First-principles data

crystal & space group & method & remark & E$_{form}$ [eV/atom] \\
\hline
Cr$_3$Ge & P6$_3$/mmc & MACE-MPA-0 (machine-learned potential) & - & 0.12 \\
Rh3Al4 & R-3m & SevenNet-l3i5 (machine-learned potential) & - & -0.98 \\
C2N2Te & Cmce & r²SCAN+D3(BJ) & - & 0.66 \\
In$_2$CoCa & Cmcm & PBEsol & - & -0.23 \\
Pb$_2$Pd$_2$LaCa & P$\bar{3}$m1 & r2SCAN & - & -0.73 \\
Ga$_2$Na$_2$S$_3$Se & R3m & LDA & doubtful: it includes the strain energy of another functional's geometry & -0.31 \\
GaZnSc & P$\bar{6}$2m & PET-OMat-S (machine-learned potential) & - & -0.43 \\
GaCo$_3$Mn$_5$Nb$_3$ & P3m1 & vdW-DF-cx & doubtful: it includes the strain energy of another functional's geometry & -0.22 \\
ZrCdO$_3$ & R$\bar{3}$c & LDA & doubtful: it includes the strain energy of another functional's geometry & -2.80 \\
Al$_4$MoNb$_3$ & P$\bar{1}$ & vdW-DF2 & doubtful: it includes the strain energy of another functional's geometry & -0.14 \\
MgSc4Co5 & P4/mmm & MACE-MPA-0 (machine-learned potential) & - & -0.25 \\
Sc6Ni3Zn3BC2 & C2/m & PET-OMat-S (machine-learned potential) & - & -0.38 \\
Pb$_3$MgSe$_2$Te$_2$ & R3m & r2SCAN & - & -0.71 \\
In$_4$B$_2$P$_5$Sb & P3m1 & PET-OMat-S (machine-learned potential) & - & 0.17 \\
Cd$_5$Y$_4$La & P4/mmm & HSE06 & doubtful: it includes the strain energy of another functional's geometry & -0.40 \\
PbSc$_3$O & Pm$\bar{3}$m & SevenNet-l3i5 (machine-learned potential) & - & -1.63 \\
Pb2ZrO2Se2 & I4/mmm & mBEEF & - & -1.66 \\
Rb3NbSe2Te2 & Fmm2 & optB88-vdW & doubtful: it includes the strain energy of another functional's geometry & -1.05 \\
SnCuCs$_2$TeSe$_3$ & Cm & optB88-vdW & doubtful: it includes the strain energy of another functional's geometry & -0.68 \\
VNa$_3$Te$_4$ & I$\bar{4}$3m & vdW-DF3-opt2 & - & -0.56 \\
Cu$_3$Ag$_3$Co$_2$ & Amm2 & LDA & doubtful: it includes the strain energy of another functional's geometry & 0.27 \\
RbSrRhF6 & F-43m & PET-MAD-S 1.6 (machine-learned potential) & - & -2.90 \\
Cu$_2$Fe$_3$Ir$_3$ & Cmmm & PET-OMat-S (machine-learned potential) & - & 0.06 \\
HgPbSe$_2$ & Pnma & PBEsol & - & -0.33 \\